vdW-DF gives InSnCrF6 in P3 a total magnetic moment per atom of 0.33 μB per atom.
DFT (r2SCAN) predicts that an Au<sub>2</sub>U(10-10) slab in #191 (8.3 Å film) (remark: not the ground state) has a total magnetic moment per atom of 1.21 μB per atom.
DFT (r2SCAN) gives the (11-20) surface of BaMnPtO6 in P312 (10.2 Å film) a total magnetic moment per atom of 0.11 μB per atom.
DFT (r2SCAN) predicts that Pd<sub>2</sub>Co<sub>3</sub>Fe<sub>5</sub> in #12 has a total magnetic moment per atom of 2.10 μB per atom.
DFT-PBEsol gives OsLaRa<sub>2</sub>O<sub>6</sub> in #225 (remark: not the ground state) a total magnetic moment per atom of 0.28 μB per atom.
DFT-PBEsol predicts that Co<sub>3</sub>Ir<sub>6</sub>ScZr<sub>2</sub> in #12 has a total magnetic moment per atom of 0.06 μB per atom.
DFT (r2SCAN) gives a Co<sub>2</sub>CuSrF<sub>8</sub>(100) slab in #65 (10.2 Å film) (remark: doubtful: two programs disagree under PBEsol) a total magnetic moment per atom of 0.58 μB per atom.
MS-B86bl predicts that the (001) surface of Hf2CrN3 in I4/mmm (19.7 Å film) has a total magnetic moment per atom of 0.45 μB per atom.
DFT (LDA) predicts that the (11-20) surface of Li2UN2 in P-3m1 (6.9 Å film) has a total magnetic moment per atom of 0.33 μB per atom.
mTASK predicts that NdP in #225 has a total magnetic moment per atom of 1.50 μB per atom.
DFT (r2SCAN) predicts that a NpB<sub>12</sub>(001) slab in #225 (3.7 Å film) has a total magnetic moment per atom of 0.22 μB per atom.
PBEsol+SOC predicts that Bi<sub>2</sub>NiO<sub>6</sub> in #136 (remark: doubtful) has a total magnetic moment per atom of 0.14 μB per atom.
r²SCAN+rVV10 gives a Cr<sub>2</sub>Ag<sub>2</sub>SiS<sub>6</sub>(010) slab in #12 (5.1 Å film) (remark: not the ground state) a total magnetic moment per atom of 0.55 μB per atom.
DFT (r2SCAN) predicts that a CoBa<sub>2</sub>B<sub>2</sub>O<sub>6</sub>(100) slab in #12 (8.3 Å film) (remark: not the ground state) has a total magnetic moment per atom of 0.27 μB per atom.
DFT (r2SCAN) predicts that Fe8Co in I4/mmm has a total magnetic moment per atom of 2.48 μB per atom.
hybrid DFT (HSE06) gives a Sc<sub>2</sub>Fe<sub>2</sub>CSn<sub>2</sub>(010) slab in #12 (8.4 Å film) a total magnetic moment per atom of 0.71 μB per atom.
optB88-vdW predicts that an InNi<sub>3</sub>(0001) slab in #194 (8.3 Å film) (remark: doubtful) has a total magnetic moment per atom of 0.22 μB per atom.
HSE12s gives a thin (10-11)-oriented layer of Al<sub>2</sub>Ni<sub>2</sub>Co (about 9 Å thick (on the ordered crystal's own axes), with In for the outermost Al) a total magnetic moment per atom of 0.70 μB per atom.
hybrid DFT (HSE06) predicts that a thin (10-10)-oriented layer of NiCoGe (about 11 Å thick (on the ordered crystal's own axes), with Pt for the outermost Co) has a total magnetic moment per atom of 0.40 μB per atom.
DFT (r2SCAN) predicts that a NaCl-type AmP(001) slab (11.3 Å film) has a total magnetic moment per atom of 3.00 μB per atom.
DFT (r2SCAN) gives a CrTa<sub>4</sub>(100) slab in #87 (3.6 Å film) a total magnetic moment per atom of 0.71 μB per atom.
hybrid DFT (HSE06) predicts that a Rb<sub>2</sub>P<sub>2</sub>MnS<sub>6</sub>(010) slab in #14 (6.1 Å film) has a total magnetic moment per atom of 0.45 μB per atom.
WC gives Al<sub>3</sub>Fe<sub>2</sub> in #139 a total magnetic moment per atom of 0.03 μB per atom.
DFT-PBEsol predicts that a FeYGe<sub>2</sub>(11-20) slab in #166 (6.0 Å film) (remark: not the ground state) has a total magnetic moment per atom of 0.45 μB per atom.
DFT (LDA) gives Fe<sub>3</sub>MnNi<sub>4</sub> in #139 a total magnetic moment per atom of 1.33 μB per atom.
DFT-PBEsol gives Fe<sub>9</sub>Ge in #12 a total magnetic moment per atom of 1.90 μB per atom.
vdW-DF-C09 gives a CoFeMnTi(110) slab in #216 (6.1 Å film) (remark: doubtful) a total magnetic moment per atom of 1.35 μB per atom.
SCAN+rVV10 predicts that PdNiCo<sub>6</sub>Fe in #8 has a total magnetic moment per atom of 1.67 μB per atom.
r²SCAN+rVV10 gives a 2D slab of MnAsSe<sub>4</sub> in #12 (2 layers) a total magnetic moment per atom of 0.40 μB per atom.
hybrid DFT (HSE06) predicts that an AlV<sub>4</sub>Se<sub>8</sub>(001) slab in #216 (15.1 Å film) has a total magnetic moment per atom of 0.54 μB per atom.
HSE06+D3(BJ) gives SnVW<sub>2</sub>S<sub>8</sub> in #44 a total magnetic moment per atom of 0.09 μB per atom.
DFT (r2SCAN) predicts that a thin (100)-oriented layer of AlNiCoRu (about 7 Å thick, with Pt for the outermost Al) has a total magnetic moment per atom of 1.01 μB per atom.